Calculated properties

Crystal; Space group; System; Method; n at 2000 nm (for ħω < direct Eg); Double refraction at 2000 nm (if that is longer than the direct-gap wavelength)
CsHgScSe3; Cmcm; gap: own, wavelength: 2000, thickness: 500; r2SCAN+rVV10 with independent particles and r2SCAN+rVV10's gap, at 2000 nm; 2.70; 0.396
ReTc5Sn2As12; Cmc21; gap: HSE06, wavelength: 2000, thickness: 500; r2SCAN+rVV10 with independent particles and HSE06's gap, at 2000 nm; 4.84; 0.021